First-principles data

| compound | space group | theory | V/N [Å³ per atom] |
|---|---|---|---|
| PbS$_2$ | P4$_2$/nmc | LDA | 24.3 |